Computed values

RbK₃Na₂As₂ (rubidium potassium sodium arsenide) [P3m1, No. 156] by r2SCAN+rVV10 shifted to the HSE06 gap -> RI at 589 nm (polarization ⊥ c) 3.13, index of refraction along c at a wavelength of 589 nm 3.17